Relaxed structures from a DFT study of Cu on Al's site at the Al core of the 30° Shockley partial in AlAs (F-43m)

They can include metastable forms and reference structures, such as a clean host or a free molecule. Learned potentials proposed many of the starting structures, and made any amorphous part.

The defect in the dipole's cell (Al287As288Cu), relaxed in r2SCAN:
576
Lattice="21.4726 -19.6914 0.9582 20.3661 19.6914 -0.876 0 0 16.0645" pbc="T T T"
As 12.512 9.405 -0.37
Al 14.844 10.223 -0.261
Al 28.777 10.282 -0.312
As 14.867 12.695 -0.254
As 17.214 6.138 -0.2
As 24.192 6.146 -0.153
Al 19.535 6.955 -0.161
Al 26.495 6.986 -0.203
As 19.515 9.416 -0.19
As 26.472 9.437 -0.225
Al 21.837 10.238 -0.179
As 21.847 12.697 -0.158
Al 17.204 13.505 -0.175
Al 24.169 13.526 -0.18
As 21.95 2.863 -0.066
Al 17.27 3.677 -0.124
Al 24.25 3.69 -0.075
As 17.262 15.969 -0.103
As 24.212 15.982 -0.111
Al 19.604 16.803 -0.069
Al 15.09 0.404 0.045
As 12.787 -0.416 0.105
As 26.783 -0.405 0.138
Al 22.093 0.408 0.064
As 24.595 -3.689 0.224
Al 19.906 -2.865 0.173
Al 29.087 0.444 0.23
Al 12.937 -2.862 0.265
Al 26.913 -2.865 0.284
As 29.334 -6.974 0.402
As 31.675 -3.636 0.438
Al 10.693 -6.096 0.463
Al 31.657 -6.123 0.499
As 10.634 -3.64 0.472
As 8.401 -6.969 0.594
Al 6.174 -2.877 0.714
Al 34.035 -2.868 0.706
As 34.202 -0.402 0.828
As 6.352 -0.419 0.852
Al 4.058 0.414 0.928
As 41.23 -0.423 1.042
Al 38.945 0.421 1.074
Cu 32.207 0.718 1.152
As 4.25 2.875 1.187
Al 6.613 3.67 1.266
Al 34.519 3.794 1.391
As 6.656 6.14 1.367
As 34.599 6.23 1.472
As 32.252 3.002 1.614
Al 9.004 6.913 1.551
Al 11.343 10.24 1.617
As 11.404 2.79 1.667
As 13.698 6.116 1.715
Al 29.944 7.056 1.682
As 29.937 9.49 1.686
Al 13.729 3.643 1.792
As 27.659 6.174 1.8
Al 16.025 6.942 1.793
As 16.017 9.41 1.759
As 22.997 9.417 1.828
Al 18.346 10.227 1.814
Al 25.31 10.245 1.793
As 18.365 12.691 1.833
As 25.309 12.696 1.819
As 18.462 2.864 1.904
As 25.415 2.866 1.94
Al 20.773 3.681 1.928
Al 27.698 3.721 1.864
As 20.71 6.14 1.856
Al 23.023 6.961 1.852
Al 20.693 13.515 1.857
As 20.746 15.975 1.928
Al 23.078 16.814 1.917
Al 18.608 0.409 2.044
Al 21.083 -15.983 2.14
As 16.308 -0.412 2.054
As 23.268 -0.419 2.088
Al 11.593 0.35 2.137
Al 25.562 0.411 2.095
As 18.759 -16.812 2.161
As 21.145 -13.523 2.228
Al 23.474 -12.706 2.246
As 21.088 -3.687 2.19
Al 16.42 -2.865 2.193
Al 23.4 -2.875 2.209
As 30.378 -0.359 2.226
Al 16.541 -12.662 2.275
As 16.54 -10.215 2.311
As 23.493 -10.244 2.28
Al 18.854 -9.406 2.273
Al 25.823 -9.439 2.331
As 18.83 -6.954 2.259
As 25.817 -6.973 2.31
Al 14.175 -6.136 2.325
Al 21.144 -6.142 2.253
As 14.121 -3.689 2.265
As 28.119 -3.69 2.311
Al 11.886 -9.393 2.431
As 11.865 -6.949 2.442
Al 28.143 -6.157 2.385
Al 30.43 -2.802 2.38
As 30.494 -10.293 2.475
As 32.831 -6.966 2.531
Al 7.255 -6.165 2.63
Al 9.562 -2.843 2.592
Al 35.166 -6.159 2.694
As 7.27 -3.727 2.706
As 35.207 -3.676 2.742
Al 37.562 -2.876 2.849
As 2.863 -0.412 2.925
Al 7.487 0.402 2.922
Al 35.367 0.486 2.943
As 37.667 -0.403 3.01
Al 0.569 0.418 2.974
As 9.645 -0.524 3.236
As 7.767 2.853 3.291
As 35.646 2.905 3.359
Al 33.431 7.023 3.494
Al 10.154 3.566 3.605
Al 31.098 3.805 3.598
As 10.172 6.063 3.592
As 12.509 9.402 3.647
As 31.113 6.239 3.662
Al 12.5 6.917 3.698
Al 28.775 10.267 3.714
As 14.956 2.844 3.832
As 17.213 6.137 3.817
Al 26.493 6.978 3.811
As 19.513 9.414 3.827
As 26.469 9.427 3.794
Al 14.839 10.228 3.751
Al 21.834 10.234 3.838
As 14.86 12.705 3.755
Al 17.196 13.515 3.833
Al 24.162 13.521 3.84
As 21.952 2.861 3.95
As 28.853 2.889 3.876
Al 17.271 3.676 3.892
Al 24.25 3.688 3.935
As 24.19 6.143 3.864
Al 19.535 6.953 3.855
As 21.842 12.693 3.86
As 17.245 15.984 3.896
As 24.198 15.977 3.914
Al 19.588 16.809 3.937
As 22.222 -16.812 4.139
As 12.899 -0.44 4.141
As 19.802 -0.414 4.063
As 26.729 -0.425 4.128
Al 15.174 0.391 4.078
Al 22.098 0.406 4.077
Al 29.005 0.435 4.052
Al 17.605 -15.974 4.171
Al 24.564 -15.993 4.16
Al 19.991 -12.697 4.241
As 17.608 -3.689 4.199
As 24.585 -3.698 4.238
Al 19.911 -2.869 4.184
As 17.669 -13.516 4.267
As 24.627 -13.529 4.253
Al 26.967 -12.727 4.328
As 20.005 -10.238 4.277
Al 15.374 -9.411 4.327
Al 22.328 -9.425 4.284
As 15.352 -6.964 4.317
As 22.312 -6.965 4.269
Al 24.635 -6.16 4.303
Al 17.66 -6.141 4.265
Al 12.98 -2.888 4.297
Al 26.904 -2.882 4.279
As 26.991 -10.256 4.352
As 13.062 -10.231 4.406
As 29.333 -6.971 4.417
As 31.675 -3.637 4.428
Al 29.327 -9.453 4.46
Al 10.732 -6.198 4.505
Al 31.66 -6.128 4.512
As 10.71 -3.773 4.54
As 8.408 -6.988 4.62
Al 6.153 -2.876 4.739
Al 34.029 -2.89 4.754
As 6.266 -0.413 4.907
As 34.273 -0.41 4.991
As 41.178 -0.413 5.023
Al 3.991 0.419 4.977
Al 38.88 0.428 5.043
As 4.233 2.878 5.215
Al 6.596 3.674 5.291
Al 32.181 0.654 5.421
Al 34.571 3.78 5.404
As 6.65 6.141 5.392
As 34.584 6.214 5.487
As 32.248 3.031 5.633
Al 9 6.911 5.567
Al 11.341 10.238 5.633
As 11.39 2.757 5.678
As 13.691 6.1 5.729
Al 29.951 7.014 5.688
As 29.945 9.45 5.701
Al 13.727 3.622 5.803
As 27.659 6.16 5.816
Al 16.019 6.937 5.807
As 16.01 9.408 5.771
As 22.993 9.411 5.845
Al 18.339 10.227 5.827
Al 25.306 10.232 5.811
As 18.353 12.693 5.843
As 25.299 12.68 5.836
As 18.474 2.863 5.917
Al 20.781 3.682 5.945
Al 27.693 3.712 5.872
As 20.712 6.138 5.872
Al 23.024 6.957 5.87
Al 20.681 13.514 5.87
As 20.722 15.976 5.938
Al 23.05 16.813 5.932
As 25.414 2.86 5.956
As 16.385 -0.425 6.074
As 23.271 -0.421 6.11
Al 11.61 0.314 6.115
Al 18.66 0.411 6.067
Al 25.564 0.409 6.112
As 18.731 -16.81 6.167
Al 21.064 -15.983 6.15
As 21.136 -13.523 6.242
As 21.088 -3.689 6.207
Al 16.457 -2.878 6.211
Al 23.401 -2.878 6.226
As 30.177 -0.417 6.158
Al 16.536 -12.675 6.289
Al 23.467 -12.707 6.261
As 16.532 -10.227 6.327
As 23.489 -10.244 6.296
Al 18.849 -9.413 6.288
As 18.826 -6.959 6.276
As 25.814 -6.973 6.328
Al 14.2 -6.171 6.341
Al 21.141 -6.146 6.269
As 14.169 -3.724 6.28
As 28.11 -3.692 6.326
Al 11.908 -9.471 6.443
Al 25.821 -9.441 6.351
Al 28.142 -6.164 6.402
Al 30.441 -2.882 6.385
As 30.491 -10.294 6.492
As 11.913 -7.048 6.458
As 32.831 -6.967 6.548
Al 7.246 -6.2 6.647
Al 9.565 -3.022 6.604
Al 35.169 -6.171 6.717
As 7.24 -3.762 6.724
As 35.213 -3.691 6.775
Al 37.57 -2.888 6.871
As 2.783 -0.412 6.946
Al 0.499 0.424 6.98
Al 7.349 0.403 6.984
As 37.725 -0.418 7.05
Al 35.465 0.479 7.054
As 9.54 -0.625 7.219
As 7.773 2.836 7.308
As 35.654 2.911 7.399
Al 33.443 7.005 7.531
Al 10.17 3.563 7.623
As 10.171 6.058 7.606
Al 31.088 3.787 7.69
As 31.123 6.215 7.683
Al 12.501 6.916 7.711
As 12.508 9.401 7.663
Al 28.78 10.235 7.728
As 14.969 2.847 7.842
As 17.216 6.138 7.828
Al 26.496 6.967 7.831
As 19.511 9.413 7.839
As 26.469 9.414 7.81
Al 14.839 10.224 7.768
As 14.859 12.7 7.778
As 28.846 2.891 7.902
Al 17.282 3.678 7.902
As 24.192 6.138 7.882
Al 19.536 6.954 7.868
Al 21.831 10.232 7.852
As 21.834 12.69 7.872
Al 17.196 13.509 7.853
Al 24.153 13.514 7.852
As 17.243 15.977 7.921
As 24.177 15.968 7.92
As 21.958 2.859 7.969
Al 24.256 3.685 7.959
Al 19.582 16.807 7.958
As 12.969 -0.464 8.072
As 19.819 -0.413 8.1
As 26.743 -0.428 8.15
Al 15.222 0.397 8.055
Al 22.115 0.406 8.109
Al 29.006 0.46 8.14
As 22.2 -16.809 8.153
Al 17.614 -15.966 8.195
Al 24.545 -15.986 8.18
As 17.621 -3.693 8.228
Al 19.922 -2.869 8.208
As 17.666 -13.511 8.287
As 24.619 -13.524 8.271
Al 19.99 -12.693 8.258
As 20.002 -10.235 8.295
Al 22.326 -9.423 8.301
As 15.361 -6.974 8.347
As 22.311 -6.962 8.287
Al 24.635 -6.158 8.322
Al 17.667 -6.146 8.289
As 24.587 -3.695 8.257
Al 13.015 -2.918 8.29
Al 26.909 -2.887 8.307
Al 26.963 -12.733 8.355
As 13.069 -10.254 8.443
As 26.99 -10.26 8.373
Al 15.377 -9.421 8.351
As 29.334 -6.97 8.435
Al 29.326 -9.455 8.478
Al 10.755 -6.304 8.489
Al 31.662 -6.131 8.53
As 10.781 -3.901 8.497
As 31.679 -3.63 8.455
As 8.41 -7.018 8.631
Al 6.124 -2.881 8.751
Al 34.043 -2.896 8.79
As 6.168 -0.42 8.951
Al 3.92 0.432 8.985
As 34.297 -0.416 9.054
As 41.173 -0.417 9.058
Al 38.889 0.429 9.092
As 4.228 2.881 9.227
Al 6.61 3.642 9.322
As 6.654 6.118 9.413
Al 34.593 3.79 9.461
As 34.592 6.221 9.529
Al 9.001 6.905 9.585
Al 11.341 10.239 9.65
Al 32.262 0.659 9.67
As 11.442 2.797 9.69
As 32.272 3.038 9.706
As 13.706 6.125 9.742
Al 29.964 6.992 9.725
As 29.951 9.433 9.72
As 9.597 -0.63 9.801
Al 13.76 3.658 9.815
As 27.664 6.157 9.839
Al 16.032 6.945 9.821
As 16.018 9.41 9.786
Al 18.345 10.226 9.843
Al 25.307 10.237 9.823
As 25.304 12.687 9.845
As 18.471 2.865 9.934
Al 27.702 3.711 9.922
As 20.711 6.14 9.886
Al 23.023 6.959 9.885
As 22.993 9.414 9.858
As 18.358 12.689 9.858
Al 20.684 13.51 9.886
Al 23.049 16.808 9.946
Al 11.801 0.368 10.041
As 25.423 2.858 9.98
Al 20.78 3.683 9.961
As 20.725 15.97 9.952
As 16.358 -0.418 10.098
As 23.292 -0.418 10.14
Al 18.644 0.411 10.089
As 18.729 -16.807 10.192
Al 21.06 -15.977 10.171
As 21.093 -3.685 10.232
Al 16.454 -2.873 10.229
As 30.2 -0.412 10.199
Al 25.593 0.408 10.156
As 21.134 -13.518 10.259
Al 16.542 -12.669 10.317
Al 23.465 -12.702 10.28
As 23.489 -10.24 10.312
Al 18.851 -9.409 10.311
As 18.829 -6.955 10.302
As 25.816 -6.97 10.345
Al 21.144 -6.143 10.291
As 14.166 -3.716 10.305
As 28.115 -3.689 10.35
Al 23.407 -2.875 10.25
As 16.535 -10.222 10.355
Al 25.821 -9.438 10.369
Al 14.196 -6.166 10.361
Al 28.145 -6.162 10.423
Al 9.594 -3.017 10.447
Al 30.448 -2.884 10.424
As 30.491 -10.298 10.507
Al 11.909 -9.47 10.478
As 11.909 -7.045 10.495
As 32.83 -6.963 10.568
Al 7.252 -6.181 10.649
Al 35.171 -6.17 10.74
As 7.262 -3.738 10.717
As 35.215 -3.69 10.811
Al 37.573 -2.886 10.897
Al 7.541 0.334 10.918
As 2.772 -0.42 10.962
Al 0.51 0.429 10.997
As 37.724 -0.416 11.091
Al 35.457 0.484 11.152
As 7.828 2.786 11.319
As 35.661 2.919 11.452
Al 10.199 3.563 11.645
As 10.181 6.059 11.619
Al 33.441 7.019 11.573
As 31.133 6.198 11.724
Al 12.507 6.921 11.727
As 12.511 9.404 11.678
Al 28.776 10.267 11.729
Al 31.122 3.757 11.794
As 17.217 6.141 11.846
Al 26.494 6.975 11.849
As 26.471 9.425 11.822
Al 14.844 10.218 11.783
As 14.869 12.688 11.789
As 14.964 2.858 11.861
As 28.864 2.892 11.94
Al 17.279 3.68 11.92
As 24.191 6.142 11.896
Al 19.537 6.956 11.886
As 19.514 9.416 11.857
Al 21.834 10.236 11.868
As 21.84 12.694 11.888
Al 17.204 13.503 11.868
Al 24.16 13.521 11.864
As 17.261 15.967 11.932
As 24.195 15.975 11.928
As 21.954 2.861 11.985
Al 24.254 3.687 11.978
Al 19.599 16.803 11.976
As 12.881 -0.433 12.118
As 19.802 -0.41 12.121
Al 15.158 0.403 12.072
Al 22.106 0.407 12.127
As 22.207 -16.805 12.165
Al 17.619 -15.964 12.227
Al 24.551 -15.983 12.196
Al 19.914 -2.866 12.228
As 26.795 -0.415 12.188
Al 29.08 0.469 12.226
As 17.673 -13.509 12.312
As 24.622 -13.521 12.286
Al 19.994 -12.691 12.28
As 20.007 -10.233 12.314
Al 22.33 -9.419 12.319
As 22.317 -6.959 12.305
Al 24.64 -6.151 12.34
Al 17.66 -6.137 12.31
As 17.608 -3.683 12.253
As 24.596 -3.688 12.276
Al 12.98 -2.887 12.293
Al 26.918 -2.877 12.335
Al 26.968 -12.734 12.368
As 26.994 -10.26 12.386
Al 15.374 -9.408 12.376
As 15.351 -6.959 12.373
As 13.063 -10.234 12.483
Al 29.329 -9.452 12.494
As 29.338 -6.967 12.453
Al 10.732 -6.196 12.486
As 10.715 -3.768 12.477
As 31.687 -3.615 12.488
As 8.41 -6.987 12.635
Al 31.664 -6.116 12.551
Al 6.146 -2.866 12.759
Al 34.055 -2.852 12.825
As 6.229 -0.408 12.886
Al 3.964 0.423 12.962
As 34.242 -0.379 13.111
As 41.228 -0.423 13.078
Al 38.953 0.426 13.098
As 4.244 2.876 13.232
Al 6.63 3.627 13.32
As 6.661 6.109 13.416
Al 34.578 3.791 13.519
As 34.599 6.226 13.557
Al 9.005 6.904 13.596
As 11.435 2.804 13.717
Al 29.945 7.051 13.72
As 29.938 9.486 13.723
Al 11.341 10.239 13.665
As 9.456 -0.549 13.768
As 32.29 3 13.8
Al 13.748 3.66 13.837
As 13.706 6.128 13.76
Al 16.032 6.948 13.84
As 16.02 9.414 13.806
Al 25.309 10.244 13.838
As 20.71 6.14 13.904
As 27.662 6.167 13.851
Al 23.022 6.961 13.901
As 22.996 9.417 13.874
Al 18.348 10.23 13.861
As 18.365 12.694 13.88
As 25.306 12.693 13.859
Al 20.693 13.516 13.904
As 18.462 2.866 13.952
As 25.421 2.864 13.994
Al 20.774 3.682 13.977
Al 27.705 3.714 13.955
As 20.744 15.977 13.973
Al 23.076 16.813 13.962
As 16.3 -0.406 14.121
As 23.293 -0.414 14.149
Al 11.635 0.353 14.093
Al 18.603 0.411 14.104
As 18.752 -16.809 14.209
Al 21.075 -15.978 14.188
As 21.092 -3.683 14.246
Al 16.423 -2.86 14.247
Al 25.597 0.413 14.171
As 21.144 -13.519 14.277
Al 16.545 -12.664 14.339
Al 23.472 -12.702 14.297
As 23.494 -10.239 14.329
Al 18.854 -9.405 14.327
As 18.83 -6.952 14.316
Al 21.145 -6.14 14.306
As 14.124 -3.681 14.324
Al 23.405 -2.871 14.266
As 30.26 -0.383 14.288
As 16.539 -10.216 14.371
Al 25.825 -9.434 14.382
As 25.82 -6.967 14.36
Al 28.147 -6.153 14.439
Al 14.175 -6.131 14.379
As 28.121 -3.681 14.369
As 30.493 -10.299 14.521
Al 11.888 -9.394 14.493
As 11.867 -6.949 14.514
Al 30.449 -2.852 14.459
Al 9.543 -2.849 14.466
Al 32.458 0.654 14.476
As 32.832 -6.966 14.583
Al 7.251 -6.17 14.663
Al 35.177 -6.186 14.746
As 7.263 -3.735 14.728
As 35.237 -3.722 14.805
Al 37.593 -2.906 14.908
Al 7.543 0.371 14.897
As 2.845 -0.414 14.984
Al 0.556 0.42 15.03
As 37.85 -0.451 15.089
Al 35.606 0.414 15.08
As 7.807 2.818 15.346
As 35.699 2.872 15.458
As 10.178 6.07 15.638
Al 33.429 7.059 15.573
Al 10.18 3.577 15.655
As 31.103 6.307 15.714
Al 12.506 6.922 15.746
Al 31.109 3.89 15.778
As 14.951 2.858 15.882
As 28.879 2.894 15.947
As 19.791 -0.41 16.121
As 22.222 -16.81 16.183
Al 17.628 -15.968 16.239
Al 24.565 -15.993 16.205
As 17.683 -13.512 16.324
As 24.628 -13.529 16.301
Al 20 -12.692 16.294
As 20.012 -10.234 16.328
Al 22.332 -9.42 16.334
As 22.318 -6.96 16.319
Al 17.658 -6.132 16.32
As 17.6 -3.679 16.258
Al 26.971 -12.734 16.37
As 26.993 -10.261 16.397
Al 15.375 -9.391 16.384
As 15.347 -6.945 16.377
Al 24.64 -6.151 16.354
As 13.06 -10.195 16.477
Al 29.327 -9.455 16.507
